## pristine molybdenum (110) substrate, surface Mo atom (bonded to 10 Mo, and to 2 C and Co of the adsorbate; 0.1 Å below the adsorbate-free surface's top heavy atom) beside intact adsorbed CoCp(CO)2, θ = 0.89 nm⁻²
r2SCAN+rVV10 results
shortest Mo–Mo bond: 2.63 Å
longest Mo–Mo bond length: 3.18 Å
substrate–adsorbate bond distance d(Mo–C): 2.09 Å
substrate–adsorbate bond distance d(Mo–Co): 2.59 Å